Simulation summary

r2SCAN run on Cu4Ni2InSn (space group Imma) finished: average distance d_avg from In to the 12 nearest atoms = 2.687 Å
r2SCAN+SOC run on magnesium silver tin telluride MgAg₂SnTe₄ (space group I-4), Si-for-Sn substitution (SiSn), 1 in 5 (remark: doubtful: it includes the strain energy of another functional's geometry) finished: substitution energy E_sub = 0.4 eV
HSE06 run on Mo₂STe₃ (space group P-6m2), neutral S self-interstitial (Sᵢ), 48-atom cell, from the pure elements (remark: doubtful: it includes the strain energy of another functional's geometry) finished: defect formation energy = 1.9 eV
MS-B86bl run on iron silicide FeSi₂ (space group Cmce) finished: E_f = -0.4 eV/atom; vs observed: formation enthalpy = -19.4 kcal/mol (β-lebeauite, 298 K)
PBEsol run on intermetallic V₂Fe₃Al, (101) thin film, about 11 Å thick ({310} on the underlying cubic axes), with Ni for the outermost Fe (remark: doubtful) finished: WF = 4.2 eV
HSE06 run on intermetallic BaNiSn₂ (space group R-3m), (11-20) slab, 4.3 Å film (remark: doubtful: it includes the strain energy of another functional's geometry) finished: surface energy per unit area = 0.7 J/m²
AM05 run on pyrochlore In₂Ge₂O₇, S-for-O substitution (SO) (2-fold site), 1 in 28 (remark: doubtful: it includes the strain energy of another functional's geometry) finished: substitution energy E_sub = 3.7 eV
PBEsol run on Al₃PAs₂ (space group Pm), neutral As-site vacancy (VAs) (site 3 of 4), 48-atom cell (remark: doubtful) finished: total spin moment m_s of the cell = 0.500 μ_B, highest spin magnetic moment among all atomic sites = 0.065 μ_B
MACE-MPA-0 (machine-learned potential) run on intermetallic NbVNi₁₂In₂ (space group I4/mmm) finished: E_f = -0.2 eV/atom
HSE12s+SOC run on intermetallic SrCa₄Au₂ (space group P2₁/m) finished: electronic density of states near the Fermi level (within about 0.4 eV) = 0.656 states/eV per atom
PBEsol run on Y5Cd (space group P4/mmm) finished: cell volume per atom = 29 Å³/atom
EAM (force field) run on intermetallic Ta₃Ti₃WCo₅ (space group Imm2) finished: transverse elastic wave velocity in the polycrystal = 1.843 km/s, Debye temperature derived from elastic moduli = 253.1 K